First-principles data

r2SCAN on r2SCAN+rVV10 geometries gives Mg dopant on the Al sublattice at the (21-30)-plane 180° domain wall in wurtzite AlN (IDB* wall with one kink per 2.5 unit cells, moving by kink propagation, q = -1, wall area per defect 123 Å²) (remark: not checked against measurements; uncorrected for its images' field, which can attract the wall) a binding energy to the wall (positive if they attract) of 0.064 eV and a size of its energy difference between the two domains of 0.000 eV.
r2SCAN gives a peroxide-type STH defect (q = +2) in a-InGaZnO$_4$ (3 K/ps quench) (sites at the valence band top, averaged) (remark: a learned potential made the glass; not checked against measurements, and a related check on crystals missed) a transition level below conduction band (+2/0) of 1.45 eV and a transition level above valence band (+2/0) of 0.03 eV.
r2SCAN+rVV10 predicts that the ligand transfer F* + BCl3 → Cl* + BFCl2, which hands Cl to a top Y atom (originally bonded to 8 F) on YF$_3$(010) slab (1.66 nm² surface cell) (remark: not checked against measurements) has an adsorption energy before reaction (negative if bound) of -0.98 eV, a reaction energy (from the separated reactants to the separated products) of -0.49 eV, a reaction energy (from the separated reactants to the adsorbed products, before desorption) of -0.84 eV and a desorption energy of the gaseous product of 0.35 eV.
r2SCAN+rVV10 predicts that Al_2 on NH-terminated TiN(111), NH filling every site of the next N layer (lowest-energy structure lying parallel to the surface) (remark: an idealized termination) has a shortest Al-Al distance within the cluster of 2.95 Å, a shortest distance to a surface N atom of 1.92 Å, a net Bader charge on the cluster of 3.02 e, a net Hirshfeld spin moment on the cluster of 0.6 μB and an adhesion energy against the free cluster frozen in this shape (positive if bound) of 5.23 eV.
HSE06 gives the Fe$_\text{Ga}$–V$_\text{N}$ center in GaN (charge +2, spin 2, about Cs symmetry, nucleus: Ga with 4 N at 1.92 to 1.95 Å, 3.24 Å from the atom with the most spin) (remark: the sign means little, as η is near 1) a quadrupole coupling eQVzz/h of ⁶⁹Ga of 7.46 MHz and a field-gradient asymmetry η of 0.94.
harmonic transition-state theory on r2SCAN+rVV10//rev-vdW-DF2 gives the surface reaction cyclo[C(CH$_3$)(O)CHCHCHCH](a) → CH$_3$C(O)CHCHCHCH(a) on the Ir(111) facet (remark: the same calculation in rev-vdW-DF2 missed its lab check on barriers) a log10 of the forward rate constant in s⁻¹ (200 °C) of 5.9, a log10 of the forward rate constant in s⁻¹ (300 °C) of 7.2, a log10 of the forward rate constant in s⁻¹ (400 °C) of 8.2 and a log10 of the backward rate constant in s⁻¹ (300 °C) of 3.8.
RPBE//r2SCAN+rVV10 gives the reaction In(CH3)* + F* + CH4(g) → In(CH3)2* + HF(g) at a top In atom (originally bonded to 6 F) on InF$_3$(01-12) slab (1.17 nm² surface cell) (remark: not checked against measurements; a state may be metastable) a reaction energy of the ligand's uptake of 2.19 eV.
r2SCAN-D4//ωB97X-D3(BJ) gives dissociative electron ionisation of an isolated Ti(NH$_2$)$_2$ molecule into Ti(NH$_2$)⁺, neutral NH$_2$ and 2 outgoing electrons (remark: not checked against measurements) a thermochemical threshold energy at 0 K of 10.36 eV.
RPBE//rev-vdW-DF2 predicts that the reaction Rh(acac)(CO)2* → Rh(acac)(CO)* + CO* on Rh(111) precovered with 10.2 O per nm² (1.57 nm² cell, acac: acetylacetonate) (remark: DFT didn't follow the whole path; the reactant is unbound in this method, so this means little) has an activation barrier from the adsorbed reactant of 0.71 eV.
r2SCAN+rVV10//rev-vdW-DF2 predicts that the surface reaction SiBr$_2$Cl$_2$(ads) → SiBr$_2$Cl(ads) + Cl(ads) on C49-TiSi$_2$(021) with Si termination (lattice parameters a < c < b) (remark: the same calculation in rev-vdW-DF2 missed its lab check) has an activation barrier from the adsorbed reactant of 0.69 eV and an energy of the transition state relative to the gas-phase reactant of 0.27 eV.
r2SCAN+rVV10 predicts that a 6-atom Ag cluster on monolayer MoS2 (lowest flat-lying form) (remark: the flat form isn't level) has a shortest Ag-Ag distance within the cluster of 2.67 Å, a shortest distance to a surface S atom of 2.52 Å, a net Bader charge on the cluster of 0.43 e, a net Hirshfeld spin moment on the cluster of 0.0 μB and an adhesion energy against the free cluster frozen in this shape (positive if bound) of 2.36 eV.
PBE0-D3(BJ) on r2SCAN+rVV10 geometries gives one Kr atom in amorphous Si$_{36}$O$_{75}$H$_6$ cell representing SiO$_2$ with one OH per six silicon atoms (one amorphous cell, at its Si12O12 ring bottleneck, nearest atom 2.28 Å from the center in the gas-free matrix, minimum penetrant–matrix distance Kr–O 2.83 Å) (remark: not checked against measurements; the glass is a bond-switching model) a barrier to permeation (highest point of the easiest path through the glass, relative to the free gas) of 0.69 eV and a barrier to diffusion (highest point of the easiest path through the glass, relative to the lowest site) of 1.06 eV.
HSE06 ΔSCF on r2SCAN+rVV10 geometries gives a Ti atom (bonded to 4 I, and to O of the surface) of intact adsorbed TiI4 on α-cristobalite SiO2(101) with 4.9 single silanols per nm² (coverage 0.61 per nm²) (remark: not checked against measurements; less sure for a transition metal in a compound) a core-level Ti 2p3/2 binding-energy shift (relative to Ti bonded to 4 I in gaseous titanium tetraiodide) of -0.47 eV.
HISS gives the oxygen vacancy complexed with 2 H in the vicinity of the interface of amorphous Al$_2$O$_3$ with bixbyite-type In$_2$O$_3$(001) (distance to interface 1: 7.3 Å, bixbyite In$_2$O$_3$ side) (remark: one site in one model; a metastable level in HSE06; the passivant doesn't stay bonded at the defect; an unsure charge correction; the same calculation in HSE06 missed its lab check) a transition level above valence band of bixbyite In2O3 (+4/+3) of 3.29 eV.
PBE0-D3(BJ)//ωB97X-D3(BJ) predicts that the gas-phase ion-pair formation e⁻ + SeH(iPr) → SeH⁻ + iPr⁺ + e⁻ (remark: not checked against measurements) has a thermochemical threshold energy at 0 K of 7.78 eV.
rev-vdW-DF2 gives the dissociation step MoO(HCl)(NH$_2$)Cl$_2$(ad) → MoO(NH$_2$)Cl$_2$(ad) + HCl(ad) on β-Mo$_2$N(001) with mixed Mo/N termination (remark: this method missed its lab check; the saddle is mainly another motion than the bond's breaking) an activation barrier from the adsorbed reactant of 0.71 eV.